First-principles data

When the reaction Co(acac)3* → Co(acac)2* + acac* on Al/Co-terminated CoAl(110) (acac: acetylacetonate) is calculated with rev-vdW-DF2 (remark: this method puts whole depositions too far uphill), the reaction energy for separately adsorbed reactants and products is -1.60 eV.